Simulation summary

When the reaction SnH3* + H* → SnH2* + H2(g) (elimination from an adsorbed fragment; the group's H leaves with the other site's H) at two bonded surface atoms (Ge-SnH3 and Ge-H) on otherwise H-covered Si(110) (1.25 nm² cell) is calculated with transition-state theory on r²SCAN+rVV10 (remark: not checked against measurements), the log₁₀ k at 400 °C (barrier crossing, k in s⁻¹) is 1.7, the log₁₀ k at 600 °C (barrier crossing, k in s⁻¹) is 4.3, the log₁₀ k at 800 °C (barrier crossing, k in s⁻¹) is 6.0 and the log₁₀ k at 1000 °C (barrier crossing, k in s⁻¹) is 7.1.